| Formula | Symmetry | Case | Functional | q_Bader(Hf) for one atom 3.4 Å from the defect center [e] | q_Bader(O) for one atom 3.9 Å from the defect center [e] | q_Bader(O) for one atom 4.0 Å from the defect center [e] | Average net Bader charge of 2 oxygen atoms at a distance of 4.3 Å from the defect centre [e] |
|---|---|---|---|---|---|---|---|
| monoclinic HfO₂ | P2₁/c, No. 14 | S on the O site, 0 charge state, on the oxygen site with 3 hafnium neighbors between 2.04 and 2.14 Å | r²SCAN | 2.65 | -1.34 | -1.35 | -1.34 |